Calculated properties

ωB97M-V//ωB97X-D3(BJ) predicts that the gas-phase dissociative ionization e⁻ + EtCpH → C7H9⁺ (SMILES C[CH]C1=CC=CC1) + H + 2 e⁻ (parent molecule: 1-ethylcyclopentadiene) has a thermochemical threshold energy at 0 K of 9.87 eV. B2GP-PLYP-D3(BJ)//ωB97X-D3(BJ) predicts that the gas-phase ion-pair formation e⁻ + NbF4(NHMe) → NbF4⁻ + NHMe⁺ (rearranged) + e⁻ (remark: not checked against measurements) has a thermochemical threshold energy at 0 K of 7.78 eV. ωB97M-V//ωB97X-D3(BJ) gives the gas-phase dissociative electron attachment e⁻ + EtCOOH → CH3CH2CO2⁻ + H (parent molecule: propionic acid) (remark: not checked against measurements) a thermochemical threshold energy at 0 K of 1.42 eV. B2GP-PLYP-D3(BJ)//ωB97X-D3(BJ) gives the gas-phase DEA pathway of SnCl3(NSi2H6) with SnCl3⁻ as the ionic fragment and NSi2H6 as the neutral fragment (remark: not checked against measurements) a thermochemical threshold energy at 0 K of -0.67 eV.